Simulation summary

diamond cubic elemental silicon (space group Fd3̄m, #227), Zn(Si)-Zn(Si) associate, charge 0, spin 1, about D3d symmetry by PBEsol on HSE06 geometries (remark: the ground state is unsure; probably depends on the cell's size) => net unpaired spin on all silicon atoms combined 1.81 electrons, net unpaired spin on all zinc atoms combined 0.19 electrons